Calculated properties

formula  space group  method  remark  result
BeSc<sub>2</sub>Se<sub>4</sub>  Fd-3m  DFT-r2SCAN  -  volume per atom 22 Å^3/atom
La6WO12  R-3  r2SCAN+rVV10  -  magnetization M 0.0 Bohr magnetons per atom
Sr<sub>2</sub>ScAlO<sub>5</sub>(011) slab  Ima2  DFT-r2SCAN  may be polar  E<sub>surf</sub> 1.4 J m-2
ZnAlSbTe  R3m  DFT-HSE06  -  calculated bandgap 2.0 eV